We ran perturbation theory (r²SCAN) on tetragonal silver cadmium gallium telluride (AgCd2GaTe4) in I-42m, tetragonal (temperature: 900, bands: hse06, carriers: holes, doping: 19) and found that its electronic dielectric constant supplied to AMSET is 8.5.

We ran perturbation theory (r²SCAN) on Cu2InAlTeS3 in P1 and found that its electronic dielectric constant supplied to AMSET is 7.9.

We ran perturbation theory (r²SCAN) on tetragonal potassium germanide (KGe) in I41/acd, tetragonal and found that its electronic dielectric constant supplied to AMSET is 6.8.

When Sn7SiO16 in Immm is calculated with perturbation theory (r²SCAN), the electronic dielectric constant supplied to AMSET is 4.0.

We ran perturbation theory (r²SCAN) on monoclinic lead telluride (Pb2Te3) in C2/c, monoclinic and found that its electronic dielectric constant supplied to AMSET is 19.5.

We ran perturbation theory (r²SCAN) on orthorhombic AlCdNO in Pmc21, orthorhombic and found that its electronic dielectric constant supplied to AMSET is 4.7.

We ran perturbation theory (r²SCAN+U) on La2MgNiO6 in R-3 and found that its electronic dielectric constant supplied to AMSET is 6.0.

When tetragonal AlBCu2S4 in I-4, tetragonal is calculated with perturbation theory (r²SCAN), the electronic dielectric constant supplied to AMSET is 6.8.

When 2H beta-GaSe (temperature: 300, bands: hse06, carriers: holes, doping: 19) is calculated with perturbation theory (r²SCAN), the electronic dielectric constant supplied to AMSET is 6.8.

When rhombohedral sodium zinc phosphide (Na4ZnP2) in R-3m, rhombohedral is calculated with perturbation theory (r²SCAN), the electronic dielectric constant supplied to AMSET is 5.0.

When Ba2AgScO4 in P4/mmm is calculated with perturbation theory (r²SCAN), the electronic dielectric constant supplied to AMSET is 4.5.

We ran perturbation theory (r²SCAN) on monoclinic B2O5SrZn in C2, monoclinic and found that its electronic dielectric constant supplied to AMSET is 2.9.

We ran perturbation theory (r²SCAN) on Ag2CdGeTe4 in I-4 and found that its electronic dielectric constant supplied to AMSET is 11.8.

We ran perturbation theory (r²SCAN) on Ag2InAlSe4 in I-4 and found that its electronic dielectric constant supplied to AMSET is 7.0.

We ran perturbation theory (r²SCAN) on Ba3In2Te2S4 in Imm2 (temperature: 900, bands: hse06, carriers: holes, doping: 19) and found that its electronic dielectric constant supplied to AMSET is 5.3.

When tetragonal BeCu2GeSe4 in I-4, tetragonal (temperature: 600, bands: hse06, carriers: electrons, doping: 19) is calculated with perturbation theory (r²SCAN), the electronic dielectric constant supplied to AMSET is 10.4.